gaseous Co(acac)2⁻ (triplet, anion of: bis(acetylacetonato)cobalt) was studied in r2SCAN-D4//ωB97X-D3(BJ) (remark: a ground state's spin is unsure), where its ΔE$_{elec}$ (quintet − triplet) equals 0.28 eV.
Within r2SCAN with HSE06 band edges + a polaron self-interaction correction, Cl at the O position (Cl$_{O}$) in m-zirconium(IV) oxide (on the 4e site with 3 Zr + 1 O neighbours at a mean 2.21 Å) (remark: the host's gap may be too narrow; this method missed its lab check) is found to have a charge-state transition level (+/0) referenced to the VBM of 4.81 eV and a charge-state transition level (+/0) under the CBM of 0.40 eV.